Calculated properties

According to transition-state theory on rev-vdW-DF2//r²SCAN+rVV10 (no better than guessing on published processes), the initial uptake of tricarbonyl(trimethylenemethane)ruthenium after the inhibitor butyl(dimethylamino)dimethylsilane (100 Pa; a layer with a one-molecule gap in each cell wherever it stays) on TiN(100) (bare) versus OH-terminated a-SiO₂ at 4.1 per nm² (under 10 Pa of precursor) (remark: this method missed its lab check on sticking probabilities; first steps on ideal surfaces, not a film's selectivity; one patch of a glass that a learned potential made; the limits are for a further step that takes 1 s or no time; the reference surface relaxed to a lower form; the slab has a lower form; this approach missed its lab check on selectivity; uptake on SiO2 is rough) has a lower limit of the base-10 logarithm of the rate of uptake on TiN(100) relative to that on SiO₂ at 150 °C of 8.4, a lower limit of the base-10 logarithm of the rate of uptake on TiN(100) relative to that on SiO₂ at 250 °C of 4.1, a lower limit of the base-10 logarithm of the rate of uptake on TiN(100) relative to that on SiO₂ at 350 °C of 1.6, an upper limit of log10 of the uptake rate on TiN(100) over that on SiO₂ at 150 °C of 13.2, an upper limit of log10 of the uptake rate on TiN(100) over that on SiO₂ at 250 °C of 12.7 and an upper limit of log10 of the uptake rate on TiN(100) over that on SiO₂ at 350 °C of 12.6.